{"formula": "AgCu3Zn4", "sg": "P4/mmm", "xc": "r2SCAN meta-GGA", "remark": "doubtful: the k-mesh, or the interpolation on it, may be too coarse", "unit-cell parameter a [angstrom]": 3.890, "c lattice constant [angstrom]": 7.001}
{"formula": "Ag2Ga2STe3", "sg": "C2", "case": "As substituting for Te (site 1 of 2), 1 in 12", "xc": "r2SCAN meta-GGA", "unit-cell parameter a [angstrom]": 12.88, "unit-cell parameter b [angstrom]": 6.302, "c lattice constant [angstrom]": 6.076, "average of the 4 shortest interatomic distances from the doping site [angstrom]": 2.516, "atomic volume change ΔΩ/Ω_0 [%]": -1.623}